HSE06 gives MnRhO4 [P2_1/c, No. 14] a size of the largest magnetic moment inside any manganese atomic sphere of 2.62 μ_B, a size of the largest magnetic moment inside any rhodium atomic sphere of 0.50 μ_B and a size of the largest magnetic moment inside any oxygen atomic sphere of 0.13 μ_B. HSE06 gives Rb2MnFeBr6 [C2/m, No. 12] a size of the largest magnetic moment inside any manganese atomic sphere of 4.51 μ_B and a size of the largest magnetic moment inside any iron atomic sphere of 3.60 μ_B. HSE06 predicts that CoFe(PO4)F [Cc, No. 9] has a size of the largest magnetic moment inside any iron atomic sphere of 3.44 μ_B and a size of the largest magnetic moment inside any cobalt atomic sphere of 2.65 μ_B. HSE06 predicts that Ag3(O2)F2 [C2/m, No. 12] has a size of the largest magnetic moment inside any oxygen atomic sphere of 0.29 μ_B. HSE06 predicts that Cs3ZnMn2Cl9 [R3m, No. 160] has a size of the largest magnetic moment inside any manganese atomic sphere of 4.48 μ_B. HSE06 gives Sr4Ca4Mn7TiO24 [Cm] a size of the largest magnetic moment inside any manganese atomic sphere of 2.56 μ_B. HSE06 predicts that SrMnCr2O8 [P-3m1, No. 164] has a size of the largest magnetic moment inside any manganese atomic sphere of 4.12 μ_B and a size of the largest magnetic moment inside any chromium atomic sphere of 0.14 μ_B. HSE06 gives CdNiGa4O8 [R3m, No. 160] a size of the largest magnetic moment inside any nickel atomic sphere of 1.69 μ_B. HSE06 gives SrCa5Mn4Ga2O16 [Pm, No. 6] a size of the largest magnetic moment inside any manganese atomic sphere of 3.11 μ_B. HSE06 gives PbTiS2 [R-3m, No. 166] a size of the largest magnetic moment inside any titanium atomic sphere of 0.47 μ_B. HSE06 gives Ra2VBr6 [P2_1/c, No. 14] a size of the largest magnetic moment inside any vanadium atomic sphere of 2.58 μ_B. HSE06 gives SrNiRuO6 [C2, No. 5] a size of the largest magnetic moment inside any ruthenium atomic sphere of 1.00 μ_B and a size of the largest magnetic moment inside any oxygen atomic sphere of 0.16 μ_B.